At the a learned potential, on a structure that the potential relaxed and DFT didn't level, Mg3N2 [R-3c, #167] shows a MLIP-relaxed volume (no DFT relaxation) of 11.91 Å³ per atom, an energy of formation ΔEf from a machine-learned interatomic potential at the geometry optimized with that potential rather than DFT of -0.845 eV atom⁻¹ and a ΔE_MLIP vs. competing phases (MLIP-relaxed, not DFT-relaxed) of 57 meV atom⁻¹. Experimentally, Mg3N2 (cubic, Ia-3) has a formation enthalpy of -461 kJ/mol. At the r²SCAN level, CsRuO3(ClO3) [R-3m] shows a magnetization M of 0.0 μB/atom.